With r²SCAN+rVV10, we obtain for the reaction O-[C8H11O2Si]* + Hf(NMe2)4 → O-Hf(NMe2)3* + [C8H11O2Si]NMe2 (Hf(NMe2)4 = tetrakis(dimethylamido)hafnium) at a full inhibitor layer of trimethoxy(phenyl)silane (bound by SiPh(OMe)3 + H* → SiC8H11O2* + CH4O; 2.1 per nm²), less one molecule per cell, on amorphous SiO2 surface bearing 4.1 OH groups per nm² (1.45 nm² supercell) (remark: not checked against measurements; from a constrained structure, not a true saddle; one patch of a glass that a learned potential made; the reference layer relaxed to a lower form; the slab has a lower form) an ETS relative to the separated reactants of 0.04 eV and an activation energy Ea referenced to the adsorbed state of 1.05 eV.